Computed values

When the initial uptake of bis(tert-butylimido)bis(dimethylamido)molybdenum after the inhibitor acetylacetone (enol) (100 Pa; a layer with a one-molecule gap in each cell wherever it stays) on bare Mo(110) as against amorphous SiO₂ with 4.1 × 10¹⁴ OH/cm² (p_precursor = 10 Pa) is calculated with transition-state theory on r²SCAN+rVV10 (no better than guessing on published processes) (remark: this method missed its lab check on sticking probabilities; first steps on ideal surfaces, not a film's selectivity; one patch of a glass that a learned potential made; the limits are for a further step that takes 1 s or no time; the slab has a lower form; this approach missed its lab check on selectivity; uptake on Mo(110) may be too low; uptake on SiO2 may be too high), the lower bound on log10 of the ratio of uptake rates, Mo(110) to SiO₂, at 350 °C is -18.5 and the upper limit of the common logarithm of the uptake rate on Mo(110) divided by that on SiO₂, 350 °C is -17.1.